Formula  Symmetry  Method  Result
Ca2GaBi2  Cmc21, No. 36  r2SCAN+rVV10  field gradient Vzz (Ga) -4.24 ×10²¹ V/m²; field gradient's asymmetry (Ga) 0.81; quadrupole coupling size (Ga) 17.6 MHz; highest NQR line (Ga) 9.69 MHz
Ti6Ni5Rh  C2/m, No. 12  DFT-r2SCAN  mean Bader basin volume (Ti) 10.1 Å³; mean Bader basin volume (Ni) 16.3 Å³; mean Bader basin volume (Rh) 20.4 Å³
CmAsO3  P21/m, No. 11  DFT-r2SCAN  largest spin moment within a sphere 6.54 μB
RuPdIn2  P4/mmm  DFT-r2SCAN  absorption of a small sphere in water (400 to 700 nm) 19 μm²/μm³; absorption of a small sphere in water (700 to 1350 nm) 6.7 μm²/μm³
Ca2LaIn3  Cmmm  DFT-r2SCAN  volume 29.3 Å³ per atom
Sr2Rh4Bi3  Cmce  DFT-r2SCAN  states at the Fermi level 0.65 per eV per atom
Cs2Rb2CdAs2  R-3m, No. 166  r2SCAN+rVV10  electron density of states mass 0.29 m_e; effective density of conduction states at 300 K 3.9e+18 per cm³; distance to the next conduction band 1.50 eV; hole mass 1.5 m_e; hole density of states mass 3.1 m_e; effective density of valence states at 300 K 1.4e+20 per cm³
La2Ag3AuZn4  P-4m2  DFT-r2SCAN  volume 20.9 Å³ per atom
RbAu2Tl2  C2/m, No. 12  DFT-r2SCAN  reflectance (450 nm) 48 %; reflectance (550 nm) 47 %; reflectance (633 nm) 55 %; reflectance (650 nm) 55 %
CaAg2  Fd-3m  DFT-r2SCAN  colour CIELAB (L*) 92; colour CIELAB (a*) -2; colour CIELAB (b*) 13; colour CIELAB (C*) 13
Mg3PdGa  Pmmn, No. 59  DFT-r2SCAN  elastic constant (C11) 130 GPa; elastic constant (C12) 30.7 GPa; elastic constant (C13) 54.9 GPa; elastic constant (C22) 92.8 GPa; elastic constant (C23) 49.0 GPa; elastic constant (C33) 116 GPa
Ag3Zn2  Immm  DFT-r2SCAN  states at the Fermi level per eV per atom of its element (Ag 4d) 0.038; states at the Fermi level per eV per atom of its element (Zn 3d) 0.004